{"compound": "NbZnLaBaO6", "space_group": "P1", "method": "DFT-r2SCAN", "powder d_eff [pm/V]": 2.98, "maximum second-order NLO coefficient d for co-polarized fundamental and SH waves [pm/V]": 4.94, "Miller's ratio [pm/V]": 0.053}
{"compound": "MgCu2SiSeS3", "space_group": "Cm", "method": "DFT-r2SCAN", "powder d_eff [pm/V]": 2.61, "maximum second-order NLO coefficient d for co-polarized fundamental and SH waves [pm/V]": 5.35, "Miller's ratio [pm/V]": 0.017}
{"compound": "GaSiAsSe", "space_group": "P3m1", "method": "DFT-r2SCAN", "powder d_eff [pm/V]": 4.50, "maximum second-order NLO coefficient d for co-polarized fundamental and SH waves [pm/V]": 6.74, "Miller's ratio [pm/V]": 0.012}
{"compound": "ScYO2S", "space_group": "P4mm", "method": "DFT-r2SCAN", "powder d_eff [pm/V]": 8.14, "maximum second-order NLO coefficient d for co-polarized fundamental and SH waves [pm/V]": 17.5, "Miller's ratio [pm/V]": 0.181}
{"compound": "SrBaTeSe", "space_group": "R3m", "method": "DFT-r2SCAN", "powder d_eff [pm/V]": 1.28, "maximum second-order NLO coefficient d for co-polarized fundamental and SH waves [pm/V]": 1.82, "Miller's ratio [pm/V]": 0.018}
{"compound": "Ag3TaSe4", "space_group": "P-43m", "method": "DFT-r2SCAN", "powder d_eff [pm/V]": 2.56, "maximum second-order NLO coefficient d for co-polarized fundamental and SH waves [pm/V]": 3.50, "refractive index (RI)": 2.274, "Miller's ratio [pm/V]": 0.035}
{"compound": "Ag3NbSe4", "space_group": "P-43m", "method": "DFT-r2SCAN", "powder d_eff [pm/V]": 3.36, "maximum second-order NLO coefficient d for co-polarized fundamental and SH waves [pm/V]": 4.59, "refractive index (RI)": 2.347, "Miller's ratio [pm/V]": 0.037}
{"compound": "VCuAg2Te4", "space_group": "P-42m", "method": "DFT-r2SCAN", "powder d_eff [pm/V]": 7.36, "maximum second-order NLO coefficient d for co-polarized fundamental and SH waves [pm/V]": 10.1, "Miller's ratio [pm/V]": 0.014}
{"compound": "CdMgSe2", "space_group": "P3m1", "method": "DFT-r2SCAN", "powder d_eff [pm/V]": 7.23, "maximum second-order NLO coefficient d for co-polarized fundamental and SH waves [pm/V]": 10.7, "Miller's ratio [pm/V]": 0.100}
{"compound": "CaSrGe2N4", "space_group": "I-4", "method": "DFT-r2SCAN", "powder d_eff [pm/V]": 8.14, "maximum second-order NLO coefficient d for co-polarized fundamental and SH waves [pm/V]": 11.1, "Miller's ratio [pm/V]": 0.106}
{"compound": "AlZnON", "space_group": "Pmc2_1", "method": "DFT-r2SCAN", "powder d_eff [pm/V]": 1.62, "maximum second-order NLO coefficient d for co-polarized fundamental and SH waves [pm/V]": 3.72, "Miller's ratio [pm/V]": 0.051}
{"compound": "La4BaSi3O13", "space_group": "P6_3", "method": "DFT-r2SCAN", "powder d_eff [pm/V]": 0.09, "maximum second-order NLO coefficient d for co-polarized fundamental and SH waves [pm/V]": 0.21, "Miller's ratio [pm/V]": 0.006}